DFT results

RbAgI₃ in Cmc2₁ by r2SCAN+rVV10 → nearest neighbours (Ag–I) 2.74 Å, nearest neighbours (Rb–I) 3.63 Å
C7H5Br2NO2 in P-1 by r2SCAN+rVV10 → nearest neighbours (H–O) 0.98 Å, nearest neighbours (C–H) 1.08 Å, nearest neighbours (C–N) 1.28 Å, nearest neighbours (C–O) 1.34 Å, nearest neighbours (C–C) 1.38 Å, nearest neighbours (C–Br) 1.89 Å
Zr₅TiIn₃ in P6₃/mcm by DFT-r2SCAN → nearest neighbours (Zr–In) 2.89 Å, nearest neighbours (Ti–Ti) 3.01 Å, nearest neighbours (Zr–Zr) 3.01 Å
Ca₃LaSi₈ in P4̄m2 by DFT-r2SCAN → nearest neighbours (Si–Si) 2.29 Å, nearest neighbours (Ca–Si) 3.06 Å, nearest neighbours (La–Si) 3.11 Å